Calculated properties

Crystal	Case	Functional	Remark	Mean size of the quadrupole coupling C_Q of ⁶⁷Zn, highest of 8 quenched samples [MHz]	1σ configurational spread of the mean ⁶⁷Zn quadrupole coupling magnitude C_Q among 8 quenched configurations [MHz]	Mean size of the quadrupole coupling C_Q of ⁷¹Ga, mean over 8 quenched samples [MHz]	Gallium-71 mean absolute C_Q (min of 8 quenched samples) [MHz]	Mean size of the quadrupole coupling C_Q of ⁷¹Ga, highest of 8 quenched samples [MHz]	1σ sample-to-sample spread in the mean absolute ⁷¹Ga quadrupolar coupling constant C_Q across 8 quenched samples [MHz]
non-crystalline InGaZnO4 formed by cooling at 3 kelvin per picosecond	defects: none	LAK on r2SCAN geometries	such values missed their lab check; a learned potential made the glass	24.5	1.1	15.9	14.6	17.6	0.9